Calculated properties

Formula  Symmetry  System  Functional  Result
CdHg2SeTe2  P3m1  Va_Cd× defect, 24-atom host supercell, chemical potentials taken from the elemental phases  SevenNet-0 (machine-learned potential)  formation energy 1.68 eV
(11-20) AlCu2InO4 surface  P-3m1  film thickness 4.7 Å  PBE  electron affinity 4.21 eV